{"compound": "orthorhombic Bi2Se3", "space_group": "Pnma", "system": "As on Se's site", "method": "r²SCAN+rVV10, against HSE06's band edges", "deepest defect transition level, from the nearer of the VBM and CBM [eV]": 0.73, "donor depth below Ec [eV]": 0.73, "acceptor level position above Ev [eV]": 0.80, "classical capture barrier [eV]": 0.14, "E_peak of the acceptor emission [eV]": 0.50}
{"compound": "ordered Mg0.25Hg0.5Cd0.25Te", "space_group": "I-42m", "system": "interstitial hydrogen atom (H_i)", "method": "r²SCAN+rVV10, against HSE06's band edges", "deepest defect transition level, from the nearer of the VBM and CBM [eV]": 0.03, "donor depth below Ec [eV]": 0.03, "acceptor level position above Ev [eV]": 1.08, "formation energy of H_i⁺ at the VBM [eV]": 0.87}
{"compound": "ordered BeTe0.6Se0.4", "space_group": "I-4m2", "system": "lithium dopant on a beryllium site (LiBe)", "method": "a hydrogen-like model (on r²SCAN's band mass)", "remark": "a hydrogen-like estimate", "deepest defect transition level, from the nearer of the VBM and CBM [eV]": 0.11, "EA − EV of the dopant [eV]": 0.11}
{"compound": "Ba5P2O2", "space_group": "Ima2", "system": "nitrogen dopant on an oxygen site (NO)", "method": "r²SCAN+rVV10, against HSE06's band edges", "deepest defect transition level, from the nearer of the VBM and CBM [eV]": 0.61, "donor depth below Ec [eV]": 1.39, "acceptor level position above Ev [eV]": 0.61, "classical capture barrier [eV]": 0.38, "E_peak of the acceptor emission [eV]": 0.82}
{"compound": "lanthanum gallium garnet (La3Ga5O12)", "space_group": "Ia-3d", "system": "interstitial zinc atom (Zn_i)", "method": "r²SCAN, against HSE06's band edges", "deepest defect transition level, from the nearer of the VBM and CBM [eV]": 0.91}
{"compound": "pyrite-type GeN2", "space_group": "Pa-3", "system": "lithium dopant on a germanium site (LiGe)", "method": "r²SCAN, against HSE06's band edges", "deepest defect transition level, from the nearer of the VBM and CBM [eV]": 0.89}
{"compound": "CdZn4Se4S", "space_group": "Imm2", "system": "As on Se's site", "method": "r²SCAN, against HSE06's band edges", "deepest defect transition level, from the nearer of the VBM and CBM [eV]": 0.69, "EA − EV of the dopant [eV]": 0.69}
{"compound": "Ca5Ga6O14", "space_group": "Cmc21", "system": "interstitial Co", "method": "r²SCAN, against HSE06's band edges", "deepest defect transition level, from the nearer of the VBM and CBM [eV]": 2.06}
{"compound": "3C-silicon carbide", "space_group": "F-43m", "system": "interstitial aluminum atom (Al_i)", "method": "r²SCAN, against HSE06's band edges", "deepest defect transition level, from the nearer of the VBM and CBM [eV]": 0.54}
{"compound": "Ba3TaAs3O", "space_group": "Pnma", "system": "potassium dopant on a barium site (KBa)", "method": "r²SCAN+rVV10, against HSE06's band edges", "deepest defect transition level, from the nearer of the VBM and CBM [eV]": 0.24, "acceptor level position above Ev [eV]": 0.24}
{"compound": "Ga2SiS", "space_group": "I-42d", "system": "Zn on Ga's site", "method": "r²SCAN, against HSE06's band edges", "deepest defect transition level, from the nearer of the VBM and CBM [eV]": 0.36, "EA − EV of the dopant [eV]": 0.36}
{"compound": "C4P2F12", "space_group": "P-1", "system": "interstitial hydrogen atom (H_i)", "method": "r²SCAN+rVV10, against HSE06's band edges", "deepest defect transition level, from the nearer of the VBM and CBM [eV]": 2.13, "donor depth below Ec [eV]": 3.85, "acceptor level position above Ev [eV]": 3.01, "formation energy of H_i⁺ at the VBM [eV]": -0.31}
{"compound": "ordered Cd0.5Zn0.5SnSb2", "space_group": "I-4", "system": "interstitial hydrogen atom (H_i)", "method": "a hydrogen-like model (on r²SCAN+rVV10's band mass)", "remark": "a hydrogen-like estimate", "deepest defect transition level, from the nearer of the VBM and CBM [eV]": 0.00, "donor depth below Ec [eV]": 0.00}
{"compound": "Ag3AsSe4", "space_group": "Pmn21", "system": "palladium dopant on a silver site (PdAg)", "method": "r²SCAN+rVV10, against HSE06's band edges", "deepest defect transition level, from the nearer of the VBM and CBM [eV]": 0.39, "donor depth below Ec [eV]": 0.53, "acceptor level position above Ev [eV]": 0.83, "classical capture barrier [eV]": 0.41, "E_peak of the acceptor emission [eV]": 0.42}
{"compound": "vanadium pentoxide (V2O5)", "space_group": "Pnma", "system": "silicon dopant on a vanadium site (Si_V)", "method": "r²SCAN+rVV10, against HSE06's band edges", "deepest defect transition level, from the nearer of the VBM and CBM [eV]": 1.59, "donor depth below Ec [eV]": 2.03, "EA − EV of the dopant [eV]": 1.97}
{"compound": "Mg4CdTe5", "space_group": "P3m1", "system": "In on Mg's site", "method": "r²SCAN+rVV10, against HSE06's band edges", "deepest defect transition level, from the nearer of the VBM and CBM [eV]": 0.89, "ionisation energy ΔED of the indium donor [eV]": 0.89}